Calculated properties

When a Ru (10-15) grain boundary with O at interstitial site 2, substitutional C at the loose site and substitutional S at the tight site is calculated with DFT-r2SCAN, the segregation energy normalised per defect is -1.32 eV, the interfacial energy of the grain boundary is -0.00021 J/m², the grain boundary expansion is 0.973 Å and the RA is 0.9054 fΩ m².

We ran PET-MAD (a learned potential, unrelaxed) on Al substituting for Si in atomic layer 1 of the interface between amorphous Pt$_{0.50}$Si$_{0.50}$ and Si (site 4, coordinated by 2 Pt and 2 Si, sample 3) and found that its segregation energy ΔE$_{seg}$ vs. bulk is -0.277 eV.